First-principles data

TiTaN₂(101̄1) surface (P6₃/mmc, #194)
functional: r2SCAN meta-GGA
surface energy σ: 2.19 J/m²

PbSc2O2 (I4/mmm), (001) surface
functional: r2SCAN meta-GGA
surface energy σ: 1.29 J/m²

V2W (Fd-3m), (311) surface
functional: r2SCAN meta-GGA
surface energy σ: 3.29 J/m²

CsMgBr₃(211) surface (Pm3̄m, #221), differently terminated
functional: r2SCAN meta-GGA
remark: may be polar
surface energy σ: 0.52 J/m²

LiSb₂(111) surface (Fm3̄m, #225)
functional: r²SCAN+rVV10
remark: perhaps lowered by a distortion
surface energy σ: 0.44 J/m²

Pd₆PbSn(113) surface (P4/mmm, #123)
functional: r2SCAN meta-GGA
surface energy σ: 1.29 J/m²

Th2Zn17 (R-3m), (10-11) surface
functional: r2SCAN meta-GGA
surface energy σ: 1.31 J/m²

BiZnAlSe₄(211) surface (P4/nnc, #126)
functional: r²SCAN+rVV10
surface energy σ: 0.43 J/m²